Computed values

Task: estimate the r2SCAN+U+V (U and V by linear response) result for MnFeF5 (C2/c) (element: Mn).
Answer: largest moment of an atom by r2SCAN+U+V 4.18 μB